CoCp(CO)2 adsorbed on hydroxylated monoclinic HfO2(-111), with 2.3 terminal OH, 2.3 bridging OH and 2.3 H2O per nm², coverage 0.76 per nm², intact
functional: r2SCAN+rVV10
net charge of the adsorbed species by Bader partitioning: 0.04 e
adsorption-induced vacuum level shift: -0.62 eV

InMe3 adsorbed on Ge(100)-(2×1), with one Cl on each dimer atom, coverage 0.78 × 10¹⁴ cm⁻², molecular state
functional: r2SCAN+rVV10
remark: at best metastable, as a reacted form is lower in r2SCAN+rVV10
net charge of the adsorbed species by Bader partitioning: 0.00 e
adsorption-induced vacuum level shift: 0.11 eV

OH adsorbed on hydroxylated hexagonal La2O3(0001), with 10.0 OH per nm², coverage 0.83 × 10¹⁴ cm⁻², molecular state
functional: r2SCAN+rVV10
remark: one of several forms of this termination; the surface is metastable, as it has a lower form
net charge of the adsorbed species by Bader partitioning: -0.77 e
adsorption-induced vacuum level shift: 0.40 eV
adsorbate spin magnetic moment from Hirshfeld partitioning (absolute value): 0.00 Bohr magnetons

SiH2Cl adsorbed on Ni/Si-terminated NiSi(111) precovered with 1.9 acac per nm², 1.54 nm² cell, acac: acetylacetonate
functional: rev-vdW-DF2
net charge of the adsorbed species by Bader analysis: -0.31 e
adsorbate-induced work function change: 0.05 eV
highest harmonic vibrational frequency of the adsorbate: 2134 cm^-1

adsorbed CH₂CHCH₂ on CoSi(100) (mixed Co/Si termination, 12.8 Si/nm² preadsorbed), 1.17 nm² of surface per periodic cell
functional: rev-vdW-DF2
remark: the surface itself rearranges
net charge of the adsorbed species by Bader analysis: -1.80 e
adsorbate-induced work function change: -0.24 eV
highest harmonic vibrational frequency of the adsorbate: 2967 cm^-1

SiHCl2 adsorbed on Si-terminated tetragonal WSi2(112)
functional: rev-vdW-DF2
remark: some starts fell apart, so it may be short-lived
net charge of the adsorbed species by Bader analysis: -0.18 e
Δφ on adsorption at 1.24 nm² per adsorbate: 0.25 eV
highest harmonic vibrational frequency of the adsorbate: 2146 cm^-1

PH₃ on amorphous Si₂N₂O with 1.7 NH₂/nm², 3.4 OH/nm² and 3.4 NH/nm², coverage 0.85 × 10¹⁴ cm⁻², molecular state
functional: r2SCAN+rVV10
remark: one small patch, and a learned potential made the glass; the surface is metastable, as it has a lower form
net charge of the adsorbed species by Bader partitioning: 0.02 e
adsorption-induced vacuum level shift: 0.02 eV

H₂S adsorption complex on Si₀.₅Ge₀.₅(100)-(2x1) at an hydrogen coverage of one atom per dimer atom, coverage 0.82 × 10¹⁴ cm⁻², molecular state
functional: r2SCAN+rVV10
remark: one random arrangement of the alloy
net charge of the adsorbed species by Bader partitioning: -0.01 e
adsorption-induced vacuum level shift: -0.02 eV

CCHCHC(C)CHC adsorbed on Rh(211)
functional: rev-vdW-DF2
net charge of the adsorbed species by Bader analysis: -0.93 e
Δφ on adsorption at 1.07 nm² per adsorbate: -0.61 eV
highest harmonic vibrational frequency of the adsorbate: 3070 cm^-1

ClF₃ on a Si(100)-(2×1) slab whose dimer atoms each carry one H, coverage 0.85 × 10¹⁴ cm⁻², molecular state
functional: r2SCAN+rVV10
remark: at best metastable, as a reacted form is lower in r2SCAN+rVV10
net charge of the adsorbed species by Bader partitioning: -0.28 e
adsorption-induced vacuum level shift: 0.52 eV

Zr(CH3)Cp2 adsorbed on Si-terminated ZrSi2(021) (axes c < a < b)
functional: rev-vdW-DF2
net charge of the adsorbed species by Bader analysis: -0.01 e
Δφ on adsorption at 1.53 nm² per adsorbate: -1.29 eV
highest harmonic vibrational frequency of the adsorbate: 3165 cm^-1

CH₃C(C)N/Co(0001)
functional: rev-vdW-DF2
net charge of the adsorbed species by Bader analysis: -1.08 e
Δφ on adsorption at 0.85 nm² per adsorbate: -0.55 eV
highest harmonic vibrational frequency of the adsorbate: 3032 cm^-1

Al(CH3)3F adsorbed on Al-terminated γ-TiAl(110)
functional: rev-vdW-DF2
net charge of the adsorbed species by Bader analysis: -0.97 e
Δφ on adsorption at 1.37 nm² per adsorbate: 0.59 eV
highest harmonic vibrational frequency of the adsorbate: 2997 cm^-1

CH₃C(CH)NCHCHN adsorbed on NiAl(110) exposing both Al and Ni atoms
functional: rev-vdW-DF2
net charge of the adsorbed species by Bader analysis: -2.24 e
Δφ on adsorption at 0.94 nm² per adsorbate: -1.06 eV
highest harmonic vibrational frequency of the adsorbate: 3096 cm^-1

O₂ on hydroxylated anatase TiO₂(001) with 4.7 terminal OH per nm², coverage 0.78 × 10¹⁴ cm⁻², molecular state
functional: r2SCAN+rVV10
remark: the real surface's reconstruction is left out
net charge of the adsorbed species by Bader partitioning: -0.01 e
adsorption-induced vacuum level shift: -0.03 eV
adsorbate spin magnetic moment from Hirshfeld partitioning (absolute value): 1.98 Bohr magnetons

SiMeCl3 adsorbed on amorphous Al2O3 with 7.2 OH per nm², coverage 0.90 × 10¹⁴ cm⁻², molecular state
functional: r2SCAN+rVV10
remark: one small patch, and a learned potential made the glass; the surface is metastable, as it has a lower form; at best metastable, as a reacted form is lower in r2SCAN+rVV10; a bond of the surface opens
net charge of the adsorbed species by Bader partitioning: 0.00 e
adsorption-induced vacuum level shift: 0.46 eV